Q: What does r2SCAN+rVV10 give for BF3 adsorbed on 4H-SiC(0001) with monolayer H termination of the top Si atoms (coverage 1.02 per nm², intact)?
A: The minimum non-bonding separation of adsorbate B from surface H is 2.33 angstrom and the largest B-F bond length change, adsorbed minus free molecule is 0.003 angstrom.

Q: What does r2SCAN+rVV10 give for B2H6 adsorbed on H-terminated Si(110), with one H on each top Si atom (coverage 0.80 per nm², intact)?
A: The minimum non-bonding separation of adsorbate B from surface H is 2.90 angstrom and the largest B-H bond length change, adsorbed minus free molecule is 0.002 angstrom.

Q: What does r2SCAN+rVV10 give for B2H6 on amorphous SiO2 with 4.1 OH/nm² (coverage 0.69 per nm², intact) (remark: one small patch, and a learned potential made the glass; the surface is metastable, as it has a lower form)?
A: The minimum non-bonding separation of adsorbate B from surface H is 2.41 angstrom and the largest B-H bond length change, adsorbed minus free molecule is 0.017 angstrom.